First-principles data

weberite-type La3TaO7, neutral vacancy on the La sublattice, 8g position, fractional coordinates 0.23, 0.3, 0.25, La-rich chemical potential by r2SCAN => defect formation energy without geometry optimisation 15.45 eV, change in total magnetic moment 1 Bohr magnetons
C2H8Cl2CuN4 (C2/c), (100) surface, ending in H over H, C, H, H and H by r²SCAN+rVV10 => H surface-atom displacement along the outward normal, referenced to the slab center 0.06 Å
hexagonal MgCN2 (P63/mmc), Sc atom occupying a Mg lattice site by r²SCAN with HSE06 band edges (remark: further charges may be stable) => FWHM at room temperature of the luminescence from hole capture by a centre of charge -1 0.94 eV
BiGaIr2S6 (P21/m), Bi vacancy, in the growth that favours it most by r²SCAN with HSE06 band edges (remark: further charges may be stable) => formation energy in the +1 charge state with the Fermi level at the valence band maximum 1.80 eV, formation energy in the -1 charge state with the Fermi level at the valence band maximum 2.13 eV, formation energy in the -3 charge state with the Fermi level at the valence band maximum 3.41 eV
ZnTe, Al–Cl defect pair (Al_{Zn}–Cl_{Te}) by HSE06 (remark: Al_Zn–Cl_Te(-2) can rearrange into a lower defect; the host may rearrange around Al_Zn–Cl_Te(-2); Al_Zn–Cl_Te can rearrange into a lower defect; shallow levels aren't counted) => most negative stable charge state -2 e
Y10IrAl3 (P63/mmc), Al and Y on each other's sites, charge: 0 by r2SCAN => formation energy of a pair of neighbouring anti-site defects 0.76 eV
GdGa0.125Sc0.875O3 (Pnma), configurationally random alloy by r2SCAN => alloy mixing energy E_mix 3.3 meV per atom, ΔH_mix/[x(1 − x)] 0.152 eV per shared site, spin magnetisation per atom 0.00 μ_B/atom, mass per unit volume 6.81 g/cm³, excess volume relative to Vegard's law 0.0 %
tetragonal ThNi2B2C (I4/mmm), (112) slab, outermost layer B, subsurface ThNi2C by r2SCAN => work function φ 3.63 eV
hexagonal Mn2GeC (P63/mmc), (10-11) slab, outermost layer Ge, subsurface Mn and C by r2SCAN => work function φ 4.29 eV
CsCl-type ErAu, (111) slab, outermost layer Er, subsurface Au and, on the other side, outermost layer Au, subsurface Er by r2SCAN => mean E_surf 1.23 J/m², average isotropic surface stress (positive = tensile) 1.5 N/m
monoclinic Rb3NaTiO4 (P21/c), (10-1) slab, outermost layer Na, subsurface Rb by r2SCAN => surface energy 0.60 J/m²
monoclinic Zn2Si2SbAs3 (C2), C atom occupying a Sb lattice site by r²SCAN with HSE06 band edges => (-/0) CTL above the VBM 0.02 eV, (-/0) CTL below the CBM 1.36 eV